clean monoclinic HfO₂(001) surface, surface Hf atom (bonded to 5 O, and to F of the adsorbate; 0.8 Å below the adsorbate-free surface's top heavy atom) beside intact adsorbed XeF2, surface concentration Γ = 0.95 nm⁻²
functional: r2SCAN ΔSCF on r2SCAN+rVV10 geometries
remark: its lab check passed, but had no case like this; the surface is metastable, as it has a lower form; its calibration, in a metal, may not carry over; at best metastable, as a reacted form is lower; less sure for a transition metal in a compound
core-level Hf 4f7/2 binding energy (from the vacuum level of the adsorbate-free surface, calibrated to one measured line): 22.28 eV